DFT results

MoFeIr2 intermetallic in I4/mmm by r²SCAN -> imaginary part of the interband dielectric function at 3 eV 33, imaginary part of the interband dielectric function at 5 eV 9.9
Au2Ga intermetallic in Cmc2_1 by r²SCAN -> imaginary part of the interband dielectric function at 3 eV 8.7, imaginary part of the interband dielectric function at 5 eV 4.7